ωB97M-V//r²SCAN+rVV10 run on low-cristobalite SiO2(101) with 4.9 single silanol groups per square nanometre, reaction O-HfCl3* + N2H4 → O-HfCl2(NHNH2)* + HCl (co-reactant's ligand exchange; following O-H* + HfCl4 → O-HfCl3* + HCl; the grafted Hf is bonded to one O and one OH of the surface), slab model with a 1.63 nm² lateral cell (remark: not checked against measurements) finished: adsorption energy before reaction (negative if bound) = -1.38 eV, net reaction energy including product desorption, from separated reactants to separated products = 0.60 eV, overall reaction energy at the best site found, separated reactants to separated products = 0.32 eV, ΔE_rxn from the separated reactants to the adsorbed products, prior to desorption = 0.31 eV, E_des of the gaseous product = 0.29 eV
HSE06-D3(BJ)//r²SCAN+rVV10 run on Si(100)-(2×1), with one H on each dimer atom, etch step (*Si)2(*SiH)SiH + H2O(g) → (*Si)2(*SiH)Si(OH) + H2(g) (H2O replacing H), 1.18 nm² cell (remark: not checked against measurements) finished: adsorption energy before reaction (negative if bound) = -0.22 eV, reaction energy ΔE = E(separated products) − E(separated reactants) = -0.46 eV, ΔE_rxn (separated reactants → adsorbed products, before desorption) = -0.56 eV, desorption energy (E_des) of the gas-phase product = 0.09 eV